freestanding (001)-oriented HfO2 thin film 8 cation layers thick, cut from the ferroelectric orthorhombic Pca2_1 phase, polar along c, added OH⁻/H⁺ ion pairs at 1 per 26 Å² cell, anion on the positive face and cation on the negative / one-shot HSE06 on r2SCAN+rVV10 orbitals and geometries (remark: not checked against measurements; rough, as the bare film leaves this phase) / energy change from the bare film (per pair of charges put on the faces, taking up H2O, negative if favorable): -0.072 eV
freestanding (001)-oriented ZrO2 thin film 6 cation layers thick, cut from the ferroelectric orthorhombic Pca2_1 phase, polar along c, added NH2⁻/H⁺ ion pairs at 1 per 27 Å² cell, anion on the positive face and cation on the negative / r2SCAN+rVV10 (remark: not checked against measurements; rough, as the bare film leaves this phase) / energy change from the bare film (per pair of charges put on the faces, taking up NH3, negative if favorable): -1.027 eV
freestanding (001)-oriented Hf0.5Zr0.5O2 thin film 6 cation layers thick, cut from the ferroelectric orthorhombic Pca2_1 phase, polar axis: c, ordering: alternate Hf/Zr planes, positive-face adsorbate: F⁻, negative-face adsorbate: H⁺, coverage: 1 of each per 26 Å² cell / one-shot HSE06 on r2SCAN+rVV10 orbitals and geometries (remark: not checked against measurements; rough, as the bare film leaves this phase) / energy change from the bare film (per pair of charges put on the faces, taking up HF, negative if favorable): -0.990 eV
a free-standing (100) film of 8 cation layers cut from rock salt (Fm-3m) MgO, 2×2 cell, with 2 NH3 taken up on each face per 35 Å² cell / r2SCAN+rVV10 / energy change from the bare film (per NH3 taken up, negative if favorable): -0.609 eV